Computed values

Formula; Symmetry; Theory; Remark; Energy of mixing from Sc2ZnAl3 and Hf2ZnAl3 in the R-3m structure [meV/atom]
Hf₃ScZn₂Al₆; R3m; MS0; doubtful: it includes the strain energy of another functional's geometry; 13.89